Compound, Symmetry, System, Theory, Remark, Result
Ir3Ni, Pmmm, -, PBEsol+DMFT, -, largest lasting moment of a d shell in the paramagnet 0.135 μB; largest instantaneous moment of a d shell 1.060 μB; mass enhancement of the quasiparticles 1.171
Cr₆TiP₄, "P-6m2, hexagonal", "substitutional As on the P site (6-fold site), As doping level: 12.5%", PBEsol+DMFT, -, largest lasting moment of a d shell in the paramagnet 0.659 μB; largest instantaneous moment of a d shell 2.059 μB
manganese aluminum germanide (MnAlGe), "Pnma, orthorhombic", "neutral vacant Al site, 24-atom simulation cell", PBEsol+DMFT, -, largest lasting moment of a d shell in the paramagnet 1.725 μB; largest instantaneous moment of a d shell 2.518 μB
CrVCl₄I₂, "C2/m, monoclinic", -, PBEsol+DMFT, not the ground state, largest lasting moment of a d shell in the paramagnet 3.046 μB; largest instantaneous moment of a d shell 3.232 μB
BiCoAsO₅, "P-1, triclinic", "substitutional Sn on the Bi site, 1 out of 4", PBEsol+DMFT, -, largest lasting moment of a d shell in the paramagnet 2.864 μB; largest instantaneous moment of a d shell 2.893 μB
AlFe₂Ge, "Pm-3m, cubic", -, PBEsol+DMFT, -, largest lasting moment of a d shell in the paramagnet 0.249 μB; largest instantaneous moment of a d shell 1.643 μB
B2 InPd, -, "substitutional Ti on the In site, 1 out of 16", PBEsol+DMFT, -, largest lasting moment of a d shell in the paramagnet 0.535 μB; largest instantaneous moment of a d shell 1.635 μB
Ga₂NiSc (010) surface, "Cmcm, orthorhombic", 4.7 Å slab, PBEsol+DMFT, -, largest lasting moment of a d shell in the paramagnet 0.091 μB; largest instantaneous moment of a d shell 1.005 μB; mass enhancement of the quasiparticles 1.130
nickel orthosilicate spinel, -, "substitutional H on the O site, H doping level: 12.5%", PBEsol+DMFT, -, largest lasting moment of a d shell in the paramagnet 1.890 μB; largest instantaneous moment of a d shell 1.918 μB
L10 PdMn, "P4/mmm, tetragonal", "substitutional Mg on the Mn site, 1 out of 16", PBEsol+DMFT, -, largest lasting moment of a d shell in the paramagnet 3.987 μB; largest instantaneous moment of a d shell 4.067 μB
NiLa₂N₂, "Fmmm, orthorhombic", -, PBEsol+DMFT, -, largest lasting moment of a d shell in the paramagnet 0.029 μB; largest instantaneous moment of a d shell 0.868 μB; mass enhancement of the quasiparticles 1.095
gray tin (tin), -, "substitutional Fe impurity, Fe doping level: 12.5%", PBEsol+DMFT, -, largest lasting moment of a d shell in the paramagnet 2.670 μB; largest instantaneous moment of a d shell 2.817 μB
MnAsSe, P21/c, "(001) surface, 10.7 Å film", PBEsol+DMFT, -, largest lasting moment of a d shell in the paramagnet 2.833 μB; largest instantaneous moment of a d shell 3.144 μB
Ti₆N₂O, "P-31m, trigonal", "substitutional Bi on the Ti site, Bi doping level: 16.7%", PBEsol+DMFT, -, largest lasting moment of a d shell in the paramagnet 0.098 μB; largest instantaneous moment of a d shell 1.562 μB
Mo3VSe8, P-6m2, "Ga substituting for Mo (site 2 of 2), 1 in 9", PBEsol+DMFT, -, largest lasting moment of a d shell in the paramagnet 0.619 μB; largest instantaneous moment of a d shell 1.884 μB
chalcostibite copper antimony disulfide, "Pnma, orthorhombic", "substitutional Ru on the Cu site, 1 out of 8", PBEsol+DMFT, -, largest lasting moment of a d shell in the paramagnet 0.555 μB; largest instantaneous moment of a d shell 1.448 μB
AlFeCo₂, "Fm-3m, cubic", -, PBEsol+DMFT, -, largest lasting moment of a d shell in the paramagnet 2.564 μB; largest instantaneous moment of a d shell 2.776 μB
dicalcium manganate (Ca₂MnO₄), "Cmce, orthorhombic", -, PBEsol+DMFT, not the ground state, largest lasting moment of a d shell in the paramagnet 2.906 μB; largest instantaneous moment of a d shell 3.116 μB
Mn₂₃C₆, "Fm-3m, cubic", -, PBEsol+DMFT, -, largest lasting moment of a d shell in the paramagnet 1.103 μB; largest instantaneous moment of a d shell 2.302 μB
diiron silicide (Fe₂Si), "P-3m1, trigonal", "substitutional Ge on the Si site, 1 out of 12", PBEsol+DMFT, -, largest lasting moment of a d shell in the paramagnet 2.305 μB; largest instantaneous moment of a d shell 2.576 μB
TaRu3Al2, P4/mmm, "Hf substituting for Ta, 1 in 4", PBEsol+DMFT, -, largest lasting moment of a d shell in the paramagnet 0.057 μB; largest instantaneous moment of a d shell 1.444 μB
TiMnInS₃, "Cmcm, orthorhombic", "neutral antisite In on the Ti sublattice, 36-atom simulation cell", PBEsol+DMFT, not the ground state, largest lasting moment of a d shell in the paramagnet 3.303 μB; largest instantaneous moment of a d shell 3.516 μB
VCuRb₂S₄, "Fddd, orthorhombic", -, PBEsol+DMFT, -, largest lasting moment of a d shell in the paramagnet 0.000 μB; largest instantaneous moment of a d shell 1.657 μB
AlNiIrZr, "F-43m, cubic", -, PBEsol+DMFT, -, largest lasting moment of a d shell in the paramagnet 0.139 μB; largest instantaneous moment of a d shell 1.018 μB; mass enhancement of the quasiparticles 1.229
AlCuCoIr, -, "(110)-oriented slab, ≈8 Å thick, Al → Ru substitution at the outermost Al sites", PBEsol+DMFT, -, largest lasting moment of a d shell in the paramagnet 1.108 μB; largest instantaneous moment of a d shell 1.713 μB; mass enhancement of the quasiparticles 2.018
AlB2-type molybdenum diboride, -, -, PBEsol+DMFT, -, largest lasting moment of a d shell in the paramagnet 0.134 μB; largest instantaneous moment of a d shell 1.744 μB
TaPdF₆, "C2/m, monoclinic", "free-standing 2D crystal, 2-layer-thick film", PBEsol+DMFT, -, largest lasting moment of a d shell in the paramagnet 0.956 μB; largest instantaneous moment of a d shell 0.999 μB
Mn₂CaAs₂, "P-3m1, trigonal", "substitutional Bi on the As site, 1 out of 12", PBEsol+DMFT, -, largest lasting moment of a d shell in the paramagnet 4.669 μB; largest instantaneous moment of a d shell 4.705 μB
AlRu₄Ti₅ (110) surface, "P4/mmm, tetragonal", 4.3 Å slab, PBEsol+DMFT, -, largest lasting moment of a d shell in the paramagnet 0.175 μB; largest instantaneous moment of a d shell 1.608 μB; mass enhancement of the quasiparticles 1.156
W₂VGeSi₅, "Fmm2, orthorhombic", -, PBEsol+DMFT, -, largest lasting moment of a d shell in the paramagnet 0.251 μB; largest instantaneous moment of a d shell 1.811 μB; mass enhancement of the quasiparticles 1.141
hexagonal delafossite CuScO₂, -, "substitutional vanadium on the Sc site, 1 out of 8", PBEsol+DMFT, -, largest lasting moment of a d shell in the paramagnet 1.951 μB; largest instantaneous moment of a d shell 2.145 μB
FePt5, P4/mmm, "(110) surface, 7.7 Å film", PBEsol+DMFT, -, largest lasting moment of a d shell in the paramagnet 2.947 μB; largest instantaneous moment of a d shell 3.079 μB